At the HSE06 level, the (Mg_Ga–H_i) defect complex in zinc-blende GaAs (in its lowest form at each charge) (remark: the pair may not be bound) shows a change in formation energy at a hydrostatic volume change of -1.5% (charge -2, Fermi level at the valence band top) of 68 meV, a change in formation energy at -2% biaxial strain in the (001) plane in the most favourable orientation (charge -2, Fermi level at the valence band top) of -88 meV and a change in formation energy at -1% strain under uniaxial stress along [110] in the most favourable orientation (charge -2, Fermi level at the valence band top) of -118 meV. At the r2SCAN level, a single H atom inserted into amorphous Ru80P20 (in one cell, at the highest saddle of the easiest endless path, with nearby atoms Ru 1.69, Ru 1.71, Ru 1.75 Å away) (remark: a learned potential made the glass) shows a Bader charge of H of -0.21 e, a rough partial volume of H of 3.7 Å³ and a largest displacement of a host atom (one of Ru) of 0.24 Å. At the HSE06 on r2SCAN geometries level, an O atom (bonded to 1 In and 3 Zn; 3.69 Å from the defect) at interstitial H (charge -1; as a hydroxyl; nearest metals Zn at 2.2 Å, Zn at 2.4 Å, Zn at 2.5 Å, Zn at 2.5 Å and Zn at 2.6 Å) in a-In-Zn-O (cation ratio In:Zn = 1:3) (remark: such values missed their lab check; a learned potential made the glass; it may ionize in a larger cell; metals trap two of the electrons, and in HSE06 such forms are almost never as stable as charge +1) shows a quadrupole coupling C_Q of ¹⁷O of -1.03 MHz. According to r2SCAN with a full core hole, an O atom (neighbours Ga at 1.86 Å (which has 4 O), Ga at 1.89 Å (5 O), Zn at 2.04 Å (4 O)) in a-Ga-Zn-O (cation ratio Ga:Zn = 5:1) (defect-free, quenched sample 2, 1 eV broadening, energy scale calibrated to ZnO's measured peak) (remark: such values missed their lab check; a learned potential made the glass) has an onset of the O K-edge absorption (where the cross-section reaches 0.25 Mb) of 532.49 eV, a centroid of the O K-edge absorption (over 528 to 548 eV) of 538.40 eV, a peak energy of the O K-edge absorption (1st of 2 peaks) of 534.1 eV and a peak energy of the O K-edge absorption (2nd of 2 peaks) of 540.5 eV.